Calculated properties

1. Sc<sub>3</sub>Pd<sub>12</sub>Sn (space group P4/mmm): r2SCAN mean Bader charge (Sc) 1.67 e, mean Bader charge (Pd) -0.49 e, mean Bader charge (Sn) 0.88 e